DFT results

compound; space group; system; theory; remark; result
zinc-blende Si0.5Ge0.5; -; silicon self-interstitial (Si_i), ordered alloy, total magnetic moment 0 μB for q = +2 and 1 μB for q = +1; HISS; "it has rearranged away from the named sites; one charge is never the lowest (negative U)"; "mass-weighted displacement ΔQ between the charge states (+2/+1) 7.79 amu^½ Å; largest displacement of an atom between the charge states (+2/+1) 0.70 Å"
SiMe3(NMe2) adsorbed on β-Si3N4(0001) with 6.0 F and 6.0 NH per nm²; -; undissociated, 0.67 molecules/nm²; r2SCAN+rVV10; -; "deformation energy of the surface 0.01 eV; deformation energy of the adsorbate 0.04 eV; interaction energy of the deformed adsorbate and surface -0.57 eV; nonlocal dispersion term of the adsorption energy -0.38 eV"
CHCCHCHCC on Mo(110); -; -; rev-vdW-DF2; -; "net Bader charge on the adsorbate -2.37 e; work function change on adsorption (one adsorbate per 1.12 nm²) -0.35 eV; highest harmonic wavenumber of the adsorbate 3048 cm-1"
gas-phase dissociative ionization e⁻ + RhCp(CO)(SMe2) → RhCp(CO) + Me2S⁺ + 2 e⁻; -; -; PBE0-D3(BJ)//ωB97X-D3(BJ); "not checked against measurements; a ground state's spin is unsure"; thermochemical threshold energy at 0 K 10.25 eV
amorphous SiO2; -; one HF molecule, at one cell's bottleneck, in a ring of 10 Si and 10 O atoms, centred 2.52 Å from the nearest atom of the undisturbed glass, closest contact H to O 2.42 Å, at the transition state; r2SCAN+rVV10; "a learned potential made the glass; a lower path may be missing"; "harmonic wavenumber of the guest with the glass held still (highest mode) 4010 cm-1; harmonic wavenumber of the guest with the glass held still (2nd highest mode) 220 cm-1; harmonic wavenumber of the guest with the glass held still (3rd highest mode) 190 cm-1; harmonic wavenumber of the guest with the glass held still (4th highest mode) 100 cm-1; harmonic wavenumber of the guest with the glass held still (5th highest mode) 40 cm-1"
amorphous In-Ga-O with In:Ga = 1:5; -; "O atom (neighbours Ga at 1.81 Å (which has 4 O), Ga at 1.97 Å (5 O), In at 2.10 Å (5 O); 2.43 Å from the defect) at interstitial H (charge -1; as H on metal; nearest metals Ga at 1.5 Å, Ga at 2.5 Å, In at 2.5 Å, Ga at 3.0 Å and Ga at 3.2 Å)"; r2SCAN ΔSCF; "not checked against measurements; a learned potential made the glass; usually not the lowest form at this charge; includes a lasting rearrangement of the glass; without the cell's charged background, about 0.2 eV higher per unit of positive charge"; core-level O 1s binding-energy shift (relative to its element's mean in the defect-free film) -0.66 eV
low-density a-InGaZnO4 model with ρ = 5.24 g·cm⁻³; -; "Ga atom (bonded to 4 O; 3.91 Å from the defect) at interstitial H (charge +1; as a hydroxyl; nearest metals In at 2.6 Å, Zn at 2.7 Å, Zn at 2.7 Å, Zn at 2.7 Å and Ga at 3.3 Å)"; r2SCAN meta-GGA; "such values missed their lab check; a learned potential made the glass"; "quadrupole coupling C_Q of ⁷¹Ga 13.7 MHz; field-gradient asymmetry η 0.79"
monoclinic hafnia; P21/c, monoclinic; oxygen-titanium pair (O_i–Ti_Hf), charge 0, on the O site with 3 Hf at 2.04 to 2.14 Å, atom: Hf with 8 O at 2.06 to 2.27 Å, 2.2 Å from the defect; r2SCAN ΔSCF; "such values missed their lab check, which had only other elements; the frozen core may make Hf's shifts 10 to 20% too large"; "core-level Hf 4f binding-energy shift (relative to the perfect crystal) 0.23 eV; initial-state part of the Hf 4f shift (relative to the perfect crystal) 0.29 eV; final-state (screening) part of the Hf 4f shift (relative to the perfect crystal) -0.06 eV"
gas-phase ion-pair formation e⁻ + Si(NMe2)3(NEtMe) → Si(NMe2)3⁻ + NEtMe⁺ (rearranged) + e⁻; -; -; ωB97M-V//ωB97X-D3(BJ); not checked against measurements; thermochemical threshold energy at 0 K 8.38 eV
bixbyite yttria; -; vacancy-nitrogen pair (Vac_O–N_O), charge -1, atom: Y with 1 N at 2.23 Å and 4 O at 2.28 to 2.37 Å, 2.2 Å from the defect; HSE06 ΔSCF on r2SCAN geometries; such values missed their lab check, which had only other elements; "core-level Y 3d binding-energy shift (relative to the same site in the perfect crystal) -1.26 eV; core-level Y 3d binding-energy shift (relative to the mean over Y's sites in the perfect crystal) -1.18 eV"
pair of neutral H and As atoms in vacuum; -; zero of energy at infinitely separated atoms, lowest electronic state obtained; scalar-relativistic CCSD(T); not checked against measurements; "interaction energy (0.6 Å apart) 45.89 eV; interaction energy (0.7 Å apart) 26.98 eV; interaction energy (0.8 Å apart) 15.20 eV; interaction energy (0.9 Å apart) 7.806 eV; interaction energy (1 Å apart) 3.207 eV; interaction energy (1.1 Å apart) 0.392 eV"
reaction Rh(C2H4)2Cp(g) + 20 O3(g) → Rh(s) + 9 CO2(g) + 9/2 H2(g) + 20 O2(g) + 2 H2O(g); -; -; ωB97M(2) with measured sublimation enthalpies; the same calculation in ωB97M-V missed its lab check; reaction enthalpy at 298 K -80.10 eV